{"compound": "half-Heusler HfCoSb", "system": "N atom occupying a Sb lattice site (NSb)", "method": "r2SCAN with HSE06 band edges", "remark": "further charges may be stable", "unpaired electron number in the q = +2 state": 2, "unpaired electron number in the q = -1 state": 1, "unpaired electron number in the q = -2 state": 0.00, "unpaired electron number in the q = -3 state": 1, "unpaired electron number in the q = -4 state": 0.00}
{"compound": "CaBi2HfO6", "space_group": "R3", "system": "antisite Hf on the Bi sublattice (HfBi), Wyckoff position 3a at (0, 0, 0.22), chemical potentials most favourable to the defect", "method": "r2SCAN with HSE06 band edges", "remark": "further charges may be stable", "E_f(q = +1, EF = E_VBM) [eV]": -1.68}
{"compound": "BaAgSF", "space_group": "P4/nmm", "system": "(101)-oriented surface, Ba-terminated, with AgF beneath", "method": "r2SCAN", "surface energy σ [J m-2]": 0.65}
{"compound": "ZnCN2 (zinc carbodiimide)", "space_group": "I-42d", "system": "S atom occupying a N lattice site (SN)", "method": "r2SCAN with HSE06 band edges", "remark": "further charges may be stable", "emission FWHM at 300 K for hole capture in charge state -1 [eV]": 0.70}